Calculated properties

r2SCAN+DMFT at 600 K with a fixed double counting, paramagnetic run on Ga2Co2Fe2NbZr [P-4m2], double counting: fixed, bands: r2scan, kelvin: 600 finished: calculated paramagnetic-phase band gap from dynamical mean-field theory = 0.0 eV, largest long-time local moment (z component, paramagnetic DMFT) = 0.44 μB, largest instantaneous local magnetic moment along one axis from DMFT = 1.71 μB
r2SCAN+DMFT at 600 K with a fixed double counting, paramagnetic run on Ti3MgLi2Sb2Te3 [P63mc] finished: calculated paramagnetic-phase band gap from dynamical mean-field theory = 0.0 eV, largest instantaneous local magnetic moment along one axis from DMFT = 1.88 μB, largest long-time local moment (z component, paramagnetic DMFT) = 1.26 μB
r2SCAN+DMFT at 600 K with a fixed double counting, paramagnetic run on Mn4V4C [P4/mmm], double counting: fixed, bands: r2scan, kelvin: 600 finished: calculated paramagnetic-phase band gap from dynamical mean-field theory = 0.0 eV, DFT+DMFT mass enhancement factor = 1.35, electronic specific heat coefficient γ per formula unit from dynamical mean-field theory = 20.8 mJ/(mol K²), largest long-time local moment (z component, paramagnetic DMFT) = 0.34 μB, largest instantaneous local magnetic moment along one axis from DMFT = 1.92 μB
PBEsol+DMFT at 600 K with a fixed double counting, paramagnetic run on RhLi2 [Fm-3m] finished: calculated paramagnetic-phase band gap from dynamical mean-field theory = 0.0 eV, DFT+DMFT mass enhancement factor = 1.27, electronic specific heat coefficient γ per formula unit from dynamical mean-field theory = 5.5 mJ/(mol K²), largest instantaneous local magnetic moment along one axis from DMFT = 0.90 μB, largest long-time local moment (z component, paramagnetic DMFT) = 0.19 μB